First-principles data

Formula, Theory, Remark, Relative stability of substitutional Bi (energy above the lowest-energy Bi state there) [eV], Energy of the Bi–vacancy complex on Rh sites above the most stable Bi configuration there [eV]
Bi lattice diffusion in face-centred cubic Rh, r²SCAN, this method missed its lab check, 0.00, 1.20